At the HSE06 ΔSCF on r2SCAN+rVV10 geometries level, a C atom (in C10H30N5Ta; bonded to 3 H and N; one of 10 alike) of reacted Ta(NMe2)5 (split into C8H24N4Ta (on Hf and O) and C2H6N (on Hf)) on bare monoclinic HfO2(001) (coverage 0.95 per nm²) (remark: its lab check passed, but had no case like this; the surface is metastable, as it has a lower form; includes a rearrangement of the slab; other products may be lower) shows a C 1s core-level binding energy (CLBE, from the surface's pre-adsorption vacuum level, aligned to one measured peak) of 290.60 eV.
According to PBEsol ΔSCF on r2SCAN+rVV10 geometries, a C atom (in C7H9MgO3; bonded to O and 3 C) of the adsorbed product of the step O-Mg(EtCp)* + O3 → O-Mg(EtCpO3)* (earlier: Mg(EtCp)2 binds at O-H and loses EtCp as EtCpH) on α-cristobalite SiO$_2$(101) surface with 4.9 single silanol groups per nm² (adsorbed at a surface density of 0.61 × 10¹⁴ per cm²) (remark: its lab check passed, but had no case like this; the product may have lower forms) has a C 1s core-level binding energy (CLBE, from the surface's pre-adsorption vacuum level, aligned to one measured peak) of 291.34 eV.